DFT results

rev-vdW-DF2 predicts that PtTi₂W (P4/mmm) has a density of states within about 0.2 eV of the Fermi energy of 0.634 states/eV per atom and a mean Fermi velocity ⟨vF⟩ of 3.919 10⁵ m/s. MS2 predicts that TaRh (P4/mmm) has a density of states within about 0.2 eV of the Fermi energy of 0.768 states/eV per atom and a mean Fermi velocity ⟨vF⟩ of 6.130 10⁵ m/s. SOGGA gives In₂GaZnAu₄Sr₂ (C222) a density of states within about 0.2 eV of the Fermi energy of 0.459 states/eV per atom. MS0 predicts that CdI2-type VTe₂ has a density of states within about 0.2 eV of the Fermi energy of 0.542 states/eV per atom, a mean Fermi velocity ⟨vF⟩ of 3.255 10⁵ m/s, a spin polarisation near the Fermi level of 61.08 % and a largest local spin magnetic moment μ_spin of 1.576 Bohr magnetons. v2-sregTM predicts that ReFe2In (Fm-3m) (on the lattice of MnFe2In) has a density of states within about 0.2 eV of the Fermi energy of 0.827 states/eV per atom, a mean Fermi velocity ⟨vF⟩ of 2.444 10⁵ m/s, a spin polarisation near the Fermi level of 37.27 % and a largest local spin magnetic moment μ_spin of 1.029 Bohr magnetons. PBEsol gives HfZrCN (Pmm2) a density of states within about 0.2 eV of the Fermi energy of 0.406 states/eV per atom, a G_Hill of 150.2 GPa, a VRH Young's modulus of 376.2 GPa, a Poisson's ratio (Hill) of 0.253, a longitudinal wave speed cL in a polycrystal of 6.668 km/s and a polycrystalline transverse sound velocity of 3.836 km/s. LDA (VWN) gives MoReS₄ (Amm2) a density of states within about 0.2 eV of the Fermi energy of 0.523 states/eV per atom. r2SCAN gives Al₂GaTi (I4/mmm) (on the lattice of ZrGaAl2) a density of states within about 0.2 eV of the Fermi energy of 0.392 states/eV per atom, a mean Fermi velocity ⟨vF⟩ of 5.495 10⁵ m/s, an intraband plasma frequency ωp (isotropic average) of 4.391 eV, a basal-plane Drude plasma energy ħω_p of 4.576 eV, an unscreened plasma frequency along c of 3.997 eV and a bulk resistivity × MFP, directional mean of 15.28 10⁻¹⁶ Ω m². AM05 gives AuLaSb₂ (P4/nmm) (on the lattice of LaCoSb2) a density of states within about 0.2 eV of the Fermi energy of 0.347 states/eV per atom. r2SCAN gives AuPt (P4/nmm) a density of states within about 0.2 eV of the Fermi energy of 0.895 states/eV per atom, a mean Fermi velocity ⟨vF⟩ of 4.100 10⁵ m/s, an intraband plasma frequency ωp (isotropic average) of 5.940 eV, a basal-plane Drude plasma energy ħω_p of 6.422 eV, an unscreened plasma frequency along c of 4.832 eV and a bulk resistivity × MFP, directional mean of 8.614 10⁻¹⁶ Ω m². HSE06 gives PtTa₅ (C2/m) (+0.75% biaxial strain in the (100) plane) a density of states within about 0.2 eV of the Fermi energy of 0.505 states/eV per atom, a total energy per atom referenced to zero strain of 1.892 meV atom⁻¹ and an average of the two in-plane principal stresses (tension taken as positive) of 2.268 GPa. HSE06 predicts that Sc₂SiGe (Amm2) (+3.38% shear strain between [010] and [001]) has a density of states within about 0.2 eV of the Fermi energy of 0.395 states/eV per atom, a mean Fermi velocity ⟨vF⟩ of 5.680 10⁵ m/s, a total energy per atom referenced to zero strain of 3.851 meV atom⁻¹ and a shear component of the stress tensor of 2.009 GPa.